DFT results

| crystal | symmetry | case | functional | calculated band gap E$_g$ [eV] | experimental value |
|---|---|---|---|---|---|
| hexagonal CdZn$_2$Se$_3$ | #186 | with the lattice vectors of CdZn$_2$S$_3$ | PBE0@PBE | 3.0 | - |
| hexagonal Cu$_2$AlSn | #187 | - | GGA-PBE | 0.0 | - |
| trigonal MgCd$_2$ZnO$_4$ | #156 | +1.2% biaxial strain parallel to (10$\bar{1}$0) | GGA-PBE | 0.2 | - |
| monoclinic In$_3$BN$_4$ | #6 | - | HSE | 1.2 | - |
| tin(II) selenide | - | sheet, with the lattice vectors of GeSe | HSE06@PBE | 1.4 | - |
| O3-NaScO$_2$ | - | +2.4% uniaxial strain parallel to [0001] | GGA-PBE | 4.0 | - |
| rhombohedral Y$_2$AlGaO$_6$ | #146 | with the lattice vectors of Sc$_2$AlGaO$_6$ | LDA | 5.3 | - |
| delta′-Ti2N | I41/amd | +3% biaxial strain in the (001) plane | LDA (VWN) | 0.0 | - |
| GeC | R-3m | - | PBE+D3 | 1.2 | - |
| CoNiAl2 | Cmmm | -0.5% biaxial strain in the (001) plane | PW91 | 0.0 | - |
| gamma-VH2 | Fm-3m | - | GGA-PBEsol | 0.0 | - |
| caesium silver bismuth chloride double perovskite | #225 | -2.4% biaxial strain parallel to (111) | LDA | 1.2 | unstrained Cs2AgBiCl6 (double perovskite, Fm-3m): band gap = 2.77 eV |